DFT results

With PW91, we obtain for Sc2InGaO6 in R3, no. 146 a formation energy per atom of -2.7 eV/atom.

Calculations on LaZn2 in P6/mmm, no. 191 (pressure: 2 GPa) with DFT (PBEsol) yield an electronic density of states near the Fermi level (within about 0.2 eV) of 0.754 states/eV per atom and a mean Fermi velocity ⟨vF⟩ of 4.371 10⁵ m/s.